{"compound": "Mg8Au2Cu4AlGa", "space_group": "P2/m, #10", "method": "PET-OMat-S (machine-learned potential)", "remark": "doubtful: the cell and its end members may not have kept one structure", "Mg4AuCu2Ga–Mg4AuCu2Al mixing energy (R-3m endmembers as reference) [meV per atom]": -0.219}